{"compound": "the gas-phase reaction Nb((CH3)3CN)(N(CH3)2)3 → NbH((CH3)3CN)(N(CH3)2)2 + CH3NCH2", "method": "CCSD(T)//PBE0-D3(BJ)", "remark": "not checked against measurements", "molar enthalpy of reaction at 298 K [kJ/mol]": 175.3}
{"compound": "homogeneous gas reaction MoO₂I₂ + SiH₄ → Mo(SiH₃O)(OH)I₂ (addition route)", "method": "CCSD(T)//ωB97X-D3(BJ)", "remark": "not checked against measurements", "enthalpy change from reactants to products at 298 K [kJ/mol]": -51.4}
{"compound": "the gas-phase reaction Co(acac)2 → Co(acac) + acac", "system": "acac: acetylacetonate", "method": "r2SCAN+rVV10//PBE0-D3(BJ)", "remark": "not checked against measurements", "molar enthalpy of reaction at 298 K [kJ/mol]": 437.6}
{"compound": "reaction of CuCl with H₂O₂ to form Cu(OOH) and HCl in the gas phase", "method": "CCSD(T)//ωB97X-D3(BJ)", "remark": "the same calculation in ωB97M-V missed its lab check on transition metals' reaction enthalpies", "enthalpy change from reactants to products at 298 K [kJ/mol]": 112.6}
{"compound": "gas-phase reaction MgBr2 + NH3 → MgBr(NH2) + HBr", "method": "r2SCAN-D4//PBE0-D3(BJ)", "remark": "not checked against measurements", "reaction enthalpy change, ΔH_rxn (298 K) [kJ/mol]": 141.1}
{"compound": "gas-phase reaction SiH3N(C(CH3)(NCH3))(CH3) → SiH3NC(CH3)(NCH3) + CH3", "method": "r2SCAN+rVV10//PBE0-D3(BJ)", "remark": "not checked against measurements; a species has a lower, rearranged form", "molar enthalpy of reaction at 298 K [kJ/mol]": 310.6}
{"compound": "gas-phase protolysis MoO2Br2 + (CH3)3CNH2 → MoO2((CH3)3CNH)Br + HBr", "method": "r2SCAN-D4//ωB97X-D3(BJ)", "remark": "the same calculation in ωB97M-V missed its lab check on transition metals' reaction enthalpies", "enthalpy change from reactants to products at 298 K [kJ/mol]": 21.7}
{"compound": "ligand redistribution SiF₄(g) + AlH(CH₃)₂(g) → SiHF₃(g) + Al(CH₃)₂F(g)", "method": "CCSD(T)//ωB97X-D3(BJ)", "remark": "not checked against measurements", "enthalpy change from reactants to products at 298 K [kJ/mol]": -51.1}
{"compound": "the gas-phase reaction Si(CH3)3(OCH3) + cyclo[CH2SiH2CH2SiH2] → Si(CH3)3(CH2SiH2CH2SiH2OCH3)", "system": "second reactant: a molecular model of a carbosilane ring of two Si; surface modeled: a low-k organosilicate", "method": "PBE0-D3(BJ)//ωB97X-D3(BJ)", "remark": "not checked against measurements", "enthalpy change from reactants to products at 298 K [kJ/mol]": -86.2}
{"compound": "the gas-phase silylation SiH2Cl2 + SiHCl3 → SiH2ClSiCl3 + HCl", "method": "PW6B95-D3(BJ)//ωB97X-D3(BJ)", "remark": "not checked against measurements", "enthalpy change from reactants to products at 298 K [kJ/mol]": 94.3}
{"compound": "gas-phase reaction Al(CH3CH(CH2)CH3)2Br → AlBr + CH3CH(CH3)CH2CH2CH(CH3)CH3", "method": "ωB97M(2)//PBE0-D3(BJ)", "remark": "not checked against measurements", "molar enthalpy of reaction at 298 K [kJ/mol]": 85.0}
{"compound": "gas-phase reaction TaH3Cp2 → TaH2Cp2 + H", "method": "optB88-vdW//PBE0-D3(BJ)", "remark": "not checked against measurements", "molar enthalpy of reaction at 298 K [kJ/mol]": 271.5}